{"compound": "Hf5ZrN6", "space_group": "P2/m, #10", "system": "neutral interstitial oxygen (O_i), periodic cell with 24 atoms", "method": "vdW-DF2", "DOS near EF (about ±0.4 eV) [states/eV per atom]": 0.266}
{"compound": "zinc-blende TiC", "space_group": "F-43m, #216", "system": "neutral vacancy on the titanium sublattice (V_Ti), 32-atom supercell, Ti-rich conditions", "method": "r2SCAN", "remark": "doubtful: it includes the strain energy of another functional's geometry", "defect formation enthalpy ΔHf [eV]": 8.7}